## inverse Heusler AlCoFe₂, Si-on-Al substitution, 1 out of 8
PBEsol results
N(E) within ~0.4 eV of E_F: 0.817 states/eV per atom
net spin magnetization integrated over the cell: 37.88 Bohr magnetons
largest on-site spin moment: 2.595 Bohr magnetons

## Ca2AsI (R-3m), (11-20) surface, 10.8 Å film
r2SCAN results
conduction band minimum below the vacuum level: 2.33 eV

## rhombohedral GaIrCaBa (R3m), (112̄0) face, 6.5 Å thin film
r2SCAN results
surface formation energy: 0.70 J/m2

## orthorhombic NiIrFeNb (Pmmm), Pt-on-Ni substitution, 1 out of 8
PBEsol results
N(E) within ~0.4 eV of E_F: 0.661 states/eV per atom
near-E_F spin polarization: -36.81 %
net spin magnetization integrated over the cell: 12.88 Bohr magnetons
largest on-site spin moment: 1.844 Bohr magnetons